## tetragonal rutile SnO$_2$, Co$_\text{Sn}$ center, charge 0, spin 1/2, about D2h symmetry, nucleus: Sn with 6 O at 2.06 to 2.07 Å, 5.85 Å from the atom with the most spin, mean of 4 alike
DD-PBE0 on HSE06 geometries results
remark: the isotropic part lacks core polarization
isotropic ¹¹⁹Sn hyperfine coupling constant A$_{iso}$: -3.25 MHz
A$_{dip}$(¹¹⁹Sn) (A∥ = A$_{iso}$ + 2A_dip): -0.10 MHz

## monoclinic HfO$_2$, (N$_\text{i}$ + Sn$_\text{Hf}$) complex, charge 0, spin 1/2, about C1 symmetry, nucleus: Sn with 5 O at 2.02 to 2.14 Å and 1 N at 2.09 Å, part of the defect, 2.09 Å from the atom with the most spin
r2SCAN on HSE06 geometries results
remark: the isotropic part lacks core polarization
isotropic ¹¹⁹Sn hyperfine coupling constant A$_{iso}$: 269 MHz
A$_{dip}$(¹¹⁹Sn) (A∥ = A$_{iso}$ + 2A_dip): 6.22 MHz